{"compound": "InGaZnO4 with an amorphous structure", "system": "O atom (bonded to 1 In, 1 Ga and 1 Zn; 3.93 Å from the defect) at an O vacancy holding one H (charge -1; as H on metal; the missing O was bonded to 3 In; nearest metals In at 1.9 Å, In at 2.0 Å, In at 2.2 Å, Zn at 3.0 Å and In at 3.1 Å)", "method": "r²SCAN", "remark": "not checked against measurements; a learned potential made the glass; it may ionize in a larger cell; metals trap two of the electrons, and in HSE06 such forms are almost never as stable as charge +1; without the cell's charged background, about 0.2 eV higher per unit of positive charge; with the core hole its sign may differ", "O 1s binding energy shift in the initial-state approximation, relative to the O mean in the pristine film [eV]": -0.35, "O 1s binding energy shift in the initial-state approximation, relative to the same atom without the defect [eV]": 0.17}